Simulation summary

Task: estimate the SCAN+rVV10 result for the (1 0 0) surface plane of WZnAl₂ (I4̄m2) (7.4 Å thick) (remark: doubtful: it includes the strain energy of another functional's geometry).
Answer: surface formation energy 2.63 J/m^2